DFT results

With DFT-HSE06, we obtain for the neutral point defect B$_{i}$ in B1 Mn2 Rh6 (space group Fm-3m) (36-atom cell) (remark: doubtful: the result may have an error that comes from the set-up or the analysis) a highest spin magnetic moment among all atomic sites of 4.375 Bohr magnetons.
With DFT-HSE06, we obtain for Sc3MnNi2 (space group P4/mmm) a total magnetic moment per atom of 0.81 Bohr magnetons per atom.
With HSEsol, we obtain for the (100) surface of Cd1 Se1 Te4 Zn4 (space group Imm2) (6.4 Å film) a calculated minimum direct band gap of 2.506 eV.
With r2SCAN+rVV10, we obtain for YCuIn (space group P31m) an average DOS within approximately ±0.4 eV of the Fermi level of 0.425 states/eV per atom.